Crystal  Symmetry  System  experiment  Method  Remark  Result
Zn₉SnS₁₀  C2  -  -  DFT-r2SCAN  -  net spin moment 0.0 μ_B/atom
CsBe8Hf8Te8  P2/m  -  -  r2SCAN+rVV10  -  D_calc 7.14 g/cc; E_coh per atom 4.89 eV per atom; Fermi-level density of states 0.206 per eV per atom
Li₂₄Hf₁₂AsN₂₃  R3  -  -  DFT-r2SCAN  -  shear modulus G 112 GPa; E 260 GPa
LiAlO₂  I4₁/amd  -  LiAlO2 (phase not stated): formation enthalpy = -3.084 eV/atom  DFT-r2SCAN  -  E_f -2.9 eV per atom
SrCu₂Al₂  I4/mmm  -  -  DFT-r2SCAN  -  average volume per atom 19 Å³ per atom
Ti₃Si₂N₆  R3̄m  NM calculation  -  DFT-r2SCAN  -  average volume per atom 10 Å³ per atom
Os₂GaAl₃ (001) surface  Amm2  -  -  DFT-r2SCAN  may be polar  γ_surf 2.1 J/m^2
TiV₉O₂₅  P1̄  -  -  r2SCAN+U  -  E_f -2.3 eV per atom
NaCd₃O₄  Pm3̄m  neutral oxygen vacancy (V_O)  -  DFT-r2SCAN  -  net moment change per monovacancy (ΔM_vac) -4.72 μB
CaBe₂As₂ (103) surface  I4/mmm  -  -  r2SCAN+rVV10  -  ionization potential (IP) 4.2 eV
stibnite Sb₂S₃  Pnma  -  -  r2SCAN+rVV10  -  net spin moment 0.0 μ_B/atom
SrGd11Cu3ZrO24  P1  -  -  DFT-HSE06  -  E_f -2.9 eV per atom
RaZrO₃  Pm3̄m  -  -  r2SCAN+rVV10  -  shear modulus G 102 GPa; E 254 GPa
CsRbSc2O4  P4/nmm  -  -  DFT-HSE06  -  calculated electronic band gap 5.3 eV
Ta₃FeCo₈  C2/m  -  -  DFT-r2SCAN  -  max. atomic moment 2.37 μB; magnetisation μ0M 0.53 T; magnitude of the spin polarisation P at the Fermi energy 92 %; E(lowest non-FM order) − E(FM) 13 meV per magnetic atom
YB₃O₆ (001) surface  P1̄  -  -  r2SCAN+rVV10  -  γ_surf 0.2 J/m^2